Simulation summary

| compound | space group | case | functional | lattice strain Δd/d0 of the (001) planes [%] |
|---|---|---|---|---|
| Hf2Ge | I4/mcm | -1% biaxial strain in the (001) plane | r2SCAN | 0.521 |